First-principles data

Formula; System; Theory; Remark; Bader charge of the reacting Ru atom at the transition state [e]; Bader charge of the reacting C atom at the transition state [e]; Bader charge of the reacting H atom at the transition state [e]
pristine Ru(0001); "reaction Ru(EtCp)2 → C14H17Ru* + H* (by C-H scission; Ru(EtCp)2 = bis(ethylcyclopentadienyl)ruthenium) at a full inhibitor layer of butyl(dimethylamino)dimethylsilane (bound by SiMe2(nBu)(NMe2) → SiC8H20N* + ½ H2; 1.9 per nm²), less one molecule per cell,, 1.57 nm² supercell"; r2SCAN+rVV10; "an unconfirmed saddle; the inhibitors move aside, over an unknown barrier"; 0.08; -0.29; 0.00